Calculated properties

When SnAlMg₁₄ (space group P312) is calculated with r²SCAN, the density of states within about 0.4 eV of the Fermi energy is 0.414 states/eV per atom.
When V_{Mo}[0] in Al₄Ni₂MoNb (space group P-4m2) (32-atom supercell) is calculated with HSE06, the density of states within about 0.4 eV of the Fermi energy is 0.562 states/eV per atom.
When V_{Mg}[0] in Cu₆MgSi₂ (space group P4/mmm) (36-atom supercell) is calculated with HSE06, the density of states within about 0.4 eV of the Fermi energy is 0.240 states/eV per atom.
When a neutral Li interstitial in TaNbW2S8 (space group P3m1) (36-atom cell) is calculated with rVV10, the density of states within about 0.4 eV of the Fermi energy is 0.475 states/eV per atom.